DFT results

| formula | case | method | remark | result |
|---|---|---|---|---|
| low-density amorphous InGaZnO4 (5.24 g/cm³) | Zn atom (bonded to 3 O; 2.57 Å from the defect) at an O vacancy (charge 0; the missing O was bonded to 2 In and 2 Zn; nearest metals In at 1.8 Å, In at 2.2 Å, Zn at 2.5 Å and Zn at 2.6 Å) | LAK on r²SCAN geometries | such values missed their lab check; a learned potential made the glass | ⁶⁷Zn quadrupolar coupling constant C_Q 46.6 MHz |
| In-Zn-O in the amorphous phase (In:Zn at. ratio 1:1) | Zn atom (bonded to 4 O; 3.74 Å from the defect) at an O vacancy (charge +2; the missing O was bonded to 1 In and 3 Zn; nearest metals Zn at 1.9 Å, In at 2.1 Å, Zn at 2.2 Å, Zn at 3.1 Å and Zn at 3.2 Å) | HSE06 on r²SCAN geometries | such values missed their lab check; a learned potential made the glass | ⁶⁷Zn quadrupolar coupling constant C_Q -15.8 MHz |
| amorphous oxide with a metal composition of In:Ga:Zn = 2:1:2 | Zn atom (bonded to 3 O; to 4 O without the defect; 3.78 Å from the defect) at an O vacancy holding one H (charge -1; as H on metal; the missing O was bonded to 2 In and 2 Zn; nearest metals Zn at 2.0 Å, In at 2.1 Å, In at 2.3 Å, Zn at 2.4 Å and Ga at 2.7 Å) | r²SCAN | such values missed their lab check; a learned potential made the glass; it may ionize in a larger cell; metals trap two of the electrons, and in HSE06 such forms are almost never as stable as charge +1 | ⁶⁷Zn quadrupolar coupling constant C_Q -15.5 MHz; ηQ 0.16 |
| amorphous In-Ga-Zn oxide (In:Ga:Zn = 5:1:6) | Zn atom (bonded to 4 O; 3.61 Å from the defect) at an O vacancy (charge +2; the missing O was bonded to 2 In and 2 Zn; nearest metals In at 2.5 Å, Zn at 2.6 Å, Zn at 2.6 Å, Zn at 2.6 Å and In at 2.7 Å) | LAK on r²SCAN geometries | such values missed their lab check; a learned potential made the glass | ⁶⁷Zn quadrupolar coupling constant C_Q -14.0 MHz |
| amorphous In-Ga-Zn oxide (In:Ga:Zn = 1:3:6) | Zn atom (bonded to 4 O; 3.78 Å from the defect) at an O vacancy (charge 0; the missing O was bonded to 1 In, 1 Ga and 2 Zn; nearest metals Ga at 1.7 Å, Zn at 1.7 Å, Zn at 1.9 Å, In at 2.8 Å and Ga at 3.5 Å) | HSE06 on r²SCAN geometries | such values missed their lab check; a learned potential made the glass | ⁶⁷Zn quadrupolar coupling constant C_Q 17.0 MHz |
| Ga-Zn-O in the amorphous phase (Ga:Zn at. ratio 1:2) | Zn atom (bonded to 4 O at 1.92 to 2.00 Å), pristine, quenched model 2 | HSE06 on r²SCAN geometries | such values missed their lab check; a learned potential made the glass | ⁶⁷Zn quadrupolar coupling constant C_Q 17.0 MHz |
| amorphous oxide with a metal composition of In:Ga:Zn = 5:1:3 | Zn atom (bonded to 5 O; 2.63 Å from the defect) at interstitial H (charge -1; as a hydroxyl; nearest metals Ga at 2.4 Å, Ga at 2.6 Å, Zn at 2.6 Å, In at 2.7 Å and In at 2.8 Å) | HSE06 on r²SCAN geometries | such values missed their lab check; a learned potential made the glass; it may ionize in a larger cell; metals trap two of the electrons, and in HSE06 such forms are almost never as stable as charge +1; includes a lasting rearrangement of the glass | ⁶⁷Zn quadrupolar coupling constant C_Q -12.0 MHz |
| Ga-Zn-O in the amorphous phase (Ga:Zn at. ratio 1:1) | Zn atom (bonded to 4 O; 3.82 Å from the defect) at an O vacancy holding one H (charge -1; as H on metal; the missing O was bonded to 2 Ga and 2 Zn; nearest metals Ga at 1.3 Å, Zn at 1.8 Å, Zn at 2.1 Å, Zn at 3.2 Å and Zn at 3.4 Å) | r²SCAN | such values missed their lab check; a learned potential made the glass; metals trap two of the electrons, and in HSE06 such forms are almost never as stable as charge +1; the sign means little, as η is near 1 | ⁶⁷Zn quadrupolar coupling constant C_Q 11.0 MHz; ηQ 0.90 |
| amorphous In-Zn oxide (In:Zn = 1:3) | Zn atom (bonded to 4 O at 1.92 to 2.01 Å), defect-free, quenched sample 1 | LAK on r²SCAN geometries | such values missed their lab check; a learned potential made the glass; the sign means little, as η is near 1 | ⁶⁷Zn quadrupolar coupling constant C_Q -10.9 MHz |
| In-Zn-O in the amorphous phase (In:Zn at. ratio 1:5) | Zn atom (bonded to 4 O; 3.61 Å from the defect) at an O vacancy (charge +2; the missing O was bonded to 4 Zn; nearest metals Zn at 1.7 Å, Zn at 2.1 Å, Zn at 2.9 Å, Zn at 2.9 Å and Zn at 3.0 Å) | LAK on r²SCAN geometries | such values missed their lab check; a learned potential made the glass; the sign means little, as η is near 1 | ⁶⁷Zn quadrupolar coupling constant C_Q 24.5 MHz |
| amorphous oxide with a metal composition of In:Ga:Zn = 4:1:1 | Zn atom (bonded to 5 O at 1.94 to 2.34 Å), pristine, quenched model 4 | LAK on r²SCAN geometries | such values missed their lab check; a learned potential made the glass | ⁶⁷Zn quadrupolar coupling constant C_Q 14.0 MHz |
| amorphous oxide with a metal composition of In:Ga:Zn = 3:1:1 | Zn atom (bonded to 5 O; 2.81 Å from the defect) at interstitial H (charge +1; as a hydroxyl; nearest metals In at 2.4 Å, In at 2.8 Å, Zn at 2.8 Å, In at 2.8 Å and In at 2.9 Å) | HSE06 on r²SCAN geometries | such values missed their lab check; a learned potential made the glass | ⁶⁷Zn quadrupolar coupling constant C_Q 25.5 MHz |
| amorphous oxide with a metal composition of In:Ga:Zn = 4:2:3 | Zn atom (bonded to 4 O; 3.89 Å from the defect) at an O vacancy holding two H (charge 0; as two H on metals; the missing O was bonded to 3 In; nearest metals In at 1.9 Å, In at 2.2 Å, In at 2.3 Å, Zn at 2.9 Å and Zn at 3.2 Å) | LAK on r²SCAN geometries | such values missed their lab check; a learned potential made the glass | ⁶⁷Zn quadrupolar coupling constant C_Q 15.8 MHz |
| amorphous In-Ga-Zn oxide (In:Ga:Zn = 2:1:1) | Zn atom (bonded to 3 O; to 4 O without the defect; 3.18 Å from the defect) at an O vacancy (charge +2; the missing O was bonded to 2 In and 1 Ga; nearest metals In at 2.2 Å, Ga at 2.9 Å, Zn at 3.2 Å, In at 3.4 Å and Ga at 3.8 Å) | r²SCAN | such values missed their lab check; a learned potential made the glass | ⁶⁷Zn quadrupolar coupling constant C_Q 50.0 MHz; ηQ 0.07 |
| amorphous oxide with a metal composition of In:Ga:Zn = 1:1:2 | Zn atom (bonded to 4 O; 3.53 Å from the defect) at an O vacancy holding one H (charge -1; as H on metal; the missing O was bonded to 2 In and 2 Zn; nearest metals Zn at 1.6 Å, In at 1.9 Å, Zn at 2.3 Å, In at 2.8 Å and Zn at 3.5 Å) | r²SCAN | such values missed their lab check; a learned potential made the glass; metals trap two of the electrons, and in HSE06 such forms are almost never as stable as charge +1 | ⁶⁷Zn quadrupolar coupling constant C_Q 27.1 MHz; ηQ 0.50 |
| amorphous Ga-Zn oxide (Ga:Zn = 2:1) | Zn atom (bonded to 4 O at 1.81 to 2.16 Å), defect-free, quenched sample 2 | r²SCAN with semicore states | such values missed their lab check; a learned potential made the glass | ⁶⁷Zn quadrupolar coupling constant C_Q -43.1 MHz |
| Ga-Zn-O in the amorphous phase (Ga:Zn at. ratio 1:5) | Zn atom (bonded to 4 O; 3.94 Å from the defect) at interstitial H (charge -1; as H on metal; nearest metals Zn at 1.6 Å, Zn at 1.7 Å, Zn at 2.2 Å, Zn at 2.8 Å and Zn at 3.2 Å) | r²SCAN | such values missed their lab check; a learned potential made the glass; usually not the lowest form at this charge; includes a lasting rearrangement of the glass | ⁶⁷Zn quadrupolar coupling constant C_Q 13.6 MHz; ηQ 0.55 |
| amorphous In-Ga-Zn oxide (In:Ga:Zn = 1:1:4) | Zn atom (bonded to 3 O; to 4 O without the defect; 2.28 Å from the defect) at an O vacancy holding one H (charge +1; as H on metal; the missing O was bonded to 1 Ga and 2 Zn; nearest metals Zn at 1.9 Å, Ga at 1.9 Å, Zn at 2.3 Å, Zn at 3.5 Å and In at 3.6 Å) | r²SCAN | such values missed their lab check; a learned potential made the glass | ⁶⁷Zn quadrupolar coupling constant C_Q 46.6 MHz; ηQ 0.35 |
| amorphous In-Ga-Zn oxide (In:Ga:Zn = 1:2:1) | Zn atom (bonded to 4 O at 1.92 to 2.06 Å), defect-free, quenched sample 1 | r²SCAN with semicore states | such values missed their lab check; a learned potential made the glass; the sign means little, as η is near 1 | ⁶⁷Zn quadrupolar coupling constant C_Q 19.7 MHz |
| amorphous oxide with a metal composition of In:Ga:Zn = 2:3:1 | Zn atom (bonded to 4 O; to 5 O without the defect; 3.86 Å from the defect) at interstitial H (charge -1; as H on metal; nearest metals Ga at 1.5 Å, Ga at 1.9 Å, Ga at 3.1 Å, Ga at 3.6 Å and In at 3.8 Å) | HSE06 on r²SCAN geometries | such values missed their lab check; a learned potential made the glass; usually not the lowest form at this charge; includes a lasting rearrangement of the glass | ⁶⁷Zn quadrupolar coupling constant C_Q -27.0 MHz |
| amorphous oxide with a metal composition of In:Ga:Zn = 3:1:2 | Zn atom (bonded to 5 O; 3.75 Å from the defect) at interstitial H (charge -1; as a hydroxyl; nearest metals In at 2.4 Å, In at 2.5 Å, Ga at 2.6 Å, Zn at 2.7 Å and Zn at 2.8 Å) | LAK on r²SCAN geometries | such values missed their lab check; a learned potential made the glass; metals trap two of the electrons, and in HSE06 such forms are almost never as stable as charge +1; the sign means little, as η is near 1 | ⁶⁷Zn quadrupolar coupling constant C_Q 6.5 MHz |
| amorphous oxide with a metal composition of In:Ga:Zn = 3:2:1 | Zn atom (bonded to 5 O at 1.93 to 2.18 Å), pristine, quenched model 2 | r²SCAN | such values missed their lab check; a learned potential made the glass | ⁶⁷Zn quadrupolar coupling constant C_Q 25.7 MHz; ηQ 0.77 |
| amorphous oxide with a metal composition of In:Ga:Zn = 2:2:1 | Zn atom (bonded to 4 O; 3.74 Å from the defect) at interstitial H (charge -1; as a hydroxyl; nearest metals Zn at 2.5 Å, Ga at 2.5 Å, In at 2.8 Å, Zn at 2.8 Å and In at 3.0 Å) | r²SCAN | such values missed their lab check; a learned potential made the glass; metals trap two of the electrons, and in HSE06 such forms are almost never as stable as charge +1 | ⁶⁷Zn quadrupolar coupling constant C_Q -16.4 MHz; ηQ 0.72 |
| amorphous oxide with a metal composition of In:Ga:Zn = 2:1:3 | Zn atom (bonded to 4 O; 3.55 Å from the defect) at an O vacancy holding one H (charge -1; as H on metal; the missing O was bonded to 1 In, 2 Ga and 1 Zn; nearest metals Ga at 1.3 Å, In at 1.7 Å, Zn at 2.7 Å, Ga at 3.1 Å and Zn at 3.3 Å) | r²SCAN | such values missed their lab check; a learned potential made the glass; metals trap two of the electrons, and in HSE06 such forms are almost never as stable as charge +1; the sign means little, as η is near 1 | ⁶⁷Zn quadrupolar coupling constant C_Q 12.5 MHz; ηQ 0.91 |